{"formula": "gaseous CoCp(C2H4)2", "case": "name: (cyclopentadienyl)bis(ethylene)cobalt", "xc": "PBE0-D3(BJ)//ωB97X-D3(BJ)", "remark": "not checked against measurements; the double hybrid and the other functionals disagree", "AIE [eV]": 6.36, "adiabatic electron affinity [eV]": 0.46, "anion vertical electron detachment energy (VEDE) [eV]": 0.91}
{"formula": "gaseous BCl2", "case": "name: boron dichloride", "xc": "CCSD(T)//ωB97X-D3(BJ)", "AIE [eV]": 7.34}
{"formula": "gaseous WOI2", "case": "name: diiodooxotungsten", "xc": "ωB97M-V//ωB97X-D3(BJ)", "remark": "not checked against measurements", "AIE [eV]": 8.40, "adiabatic electron affinity [eV]": 2.17}
{"formula": "gaseous RuH2Cl", "case": "name: chlorodihydridoruthenium", "xc": "r2SCAN-D4//ωB97X-D3(BJ)", "remark": "not checked against measurements; a species has a lower, rearranged form; a ground state's spin is unsure", "adiabatic ionization energy (AIE) including structural rearrangement of the cation [eV]": 8.28}
{"formula": "gaseous ZrCl3(SMe2)", "case": "name: trichloro(dimethyl sulfide)zirconium", "xc": "ωB97M-V//ωB97X-D3(BJ)", "remark": "not checked against measurements", "AIE [eV]": 6.18}
{"formula": "gaseous RuF4", "case": "name: ruthenium tetrafluoride", "xc": "CCSD(T)//ωB97X-D3(BJ)", "remark": "not checked against measurements; a ground state's spin is unsure", "AIE [eV]": 11.76}
{"formula": "gaseous CF3CF2CHCH", "xc": "ωB97M-V//ωB97X-D3(BJ)", "remark": "not checked against measurements", "adiabatic ionization energy (AIE) including structural rearrangement of the cation [eV]": 8.30}
{"formula": "gaseous CH3CH2CO2", "xc": "ωB97M-V//ωB97X-D3(BJ)", "remark": "not checked against measurements", "adiabatic ionization energy (AIE) including structural rearrangement of the cation [eV]": 6.92}
{"formula": "gaseous CFClI2", "case": "name: chlorofluorodiiodomethane", "xc": "CCSD(T)//ωB97X-D3(BJ)", "remark": "not checked against measurements", "adiabatic ionization energy (AIE) including structural rearrangement of the cation [eV]": 9.38, "vertical EA [eV]": 0.84, "adiabatic electron affinity [eV]": 1.69, "anion vertical electron detachment energy (VEDE) [eV]": 2.49}
{"formula": "gaseous Ru(MeCp)2", "case": "name: bis(methylcyclopentadienyl)ruthenium", "xc": "ωB97M-V//ωB97X-D3(BJ)", "remark": "not checked against measurements", "AIE [eV]": 6.92}
{"formula": "gaseous GaMe3", "case": "name: trimethylgallium (TMGa)", "xc": "r2SCAN-D4//ωB97X-D3(BJ)", "remark": "not checked against measurements", "AIE [eV]": 8.35}
{"formula": "gaseous SiHF2", "case": "name: difluorosilyl radical", "xc": "ωB97M-V//ωB97X-D3(BJ)", "AIE [eV]": 8.27, "adiabatic electron affinity [eV]": 1.82}
{"formula": "gaseous AsFBr2", "case": "name: dibromofluoroarsine", "xc": "CCSD(T)//ωB97X-D3(BJ)", "remark": "not checked against measurements", "AIE [eV]": 10.29, "vertical EA [eV]": 0.26, "adiabatic electron affinity [eV]": 1.81, "anion vertical electron detachment energy (VEDE) [eV]": 3.79}
{"formula": "gaseous GaMe2(PMe3)", "case": "name: dimethyl(trimethylphosphine)gallium", "xc": "ωB97M-V//ωB97X-D3(BJ)", "remark": "not checked against measurements", "AIE [eV]": 4.61}
{"formula": "gaseous Ru(EtCp)Me(CO)2", "case": "name: dicarbonyl(ethylcyclopentadienyl)(methyl)ruthenium", "xc": "B2GP-PLYP-D3(BJ)//ωB97X-D3(BJ)", "remark": "not checked against measurements", "AIE [eV]": 7.76, "adiabatic electron affinity [eV]": 0.08, "anion vertical electron detachment energy (VEDE) [eV]": 0.93}
{"formula": "gaseous FeCp(SiH3)", "case": "name: (cyclopentadienyl)(silyl)iron", "xc": "ωB97M-V//ωB97X-D3(BJ)", "remark": "not checked against measurements", "adiabatic ionization energy (AIE) including structural rearrangement of the cation [eV]": 7.16}